Simulation summary

monoclinic ZrSe₂ (space group P2₁/c); MACE-MPA-0 (machine-learned potential); relative energy vs. the P42/nmc polymorph: -152.1 meV per atom
cubic ZrS₂ (space group Fm-3m); r2SCAN meta-GGA; relative energy vs. the P42/nmc polymorph: 65.91 meV per atom